adsorbed RuCl4 on Al-terminated RuAl(100) carrying 16.7 pre-adsorbed H per nm², surface cell area 1.07 nm² | rev-vdW-DF2 (remark: the layer rearranges into a higher form than its reference, and a lower one may exist; it may split as it lands) | minimum adsorbate–surface Ru–Al distance 2.33 Å | minimum adsorbate–surface Cl–Al distance 2.29 Å | length of the Ru–Cl bond in the adsorbed state 2.42 Å